Computed values

crystal  space group  case  theory  remark  result
Ga2AlN2Sb  P3m1, #156  -  DFT (r2SCAN)  without LO-TO splitting  highest-frequency Γ mode without LO–TO splitting 742 cm-1
W2IrPt intermetallic  I4/mmm, #139  -  DFT (PBEsol)  -  unscreened plasma frequency along c 5.384 eV; ρ × λ (directional average) 8.667 10⁻¹⁶ Ω m²; basal-plane resistivity scaling figure of merit (ρ_0λ) 7.485 10⁻¹⁶ Ω m²; out-of-plane (c-axis) ρλ product 12.67 10⁻¹⁶ Ω m²; energy relative to the Pmm2 phase 49.61 meV per atom; ν (Hill average) 0.263
HgZnSSe  R3m, #160  under biaxial strain of -1.5% in the (0001) plane, other dimensions fixed  PET-OMAD-S (machine-learned potential)  without LO-TO splitting  highest-frequency Γ mode without LO–TO splitting 305 cm-1
Sr2HgO2Cl2  C2/m, #12  +0.5% (001) biaxial strain  DFT (r2SCAN)  without LO-TO splitting  highest-frequency Γ mode without LO–TO splitting 607 cm-1
LaLuScMg3 intermetallic  I4/mmm, #139  -  hybrid DFT (HSE06)  -  atomic volume 27 Å^3/atom
weberite Sr2Sb2O7  -  -1.6% (001) biaxial strain  optB86b-vdW  -  calculated minimum direct energy gap 2.230 eV
Hf2NbN2 (hafnium niobium nitride)  R3m, #160  -  DFT (PBEsol)  -  average DOS within approximately ±0.2 eV of the Fermi level 0.443 states/eV per atom; Drude plasma energy ħω_p averaged over directions 2.774 eV; basal-plane Drude plasma energy ħω_p 2.836 eV; unscreened plasma frequency along c 2.647 eV; ρ × λ (directional average) 20.10 10⁻¹⁶ Ω m²; basal-plane resistivity scaling figure of merit (ρ_0λ) 19.55 10⁻¹⁶ Ω m²
Cd2GeSiAs4  I-4, #82  -  DFT (r2SCAN)  -  hole effective mass (harmonic mean over directions) 0.106 m0
Ba2ZnWO6  Fm-3m  -  HISS+SOC  -  calculated electronic band gap 5.3 eV
orthorhombic Cu3Ge  -  -  SCAN  -  average DOS within approximately ±0.2 eV of the Fermi level 0.265 states/eV per atom
AlSiTe3  C2/m, #12  -  rVV10  -  atomic volume 30 Å^3/atom
BaLuO6I  P312  -  hybrid DFT (HSE06)  -  calculated electronic band gap 4.3 eV
ScGaY2N4  Cmmm  -  DFT (r2SCAN)  -  hole effective mass (harmonic mean over directions) 0.365 m0
Zn2Sn2Se3Te  Cm  -  AM05  -  heat of formation -0.3 eV atom⁻¹
CrFe2Pd2 intermetallic  I4/mmm, #139  under 3 GPa pressure  PET-OMat-S (machine-learned potential)  without LO-TO splitting  highest-frequency Γ mode without LO–TO splitting 257 cm-1
Fr6H2BrCl3  Cm, #8  +3% (100) biaxial strain  DFT (PBEsol)  -  atomic volume 42 Å^3/atom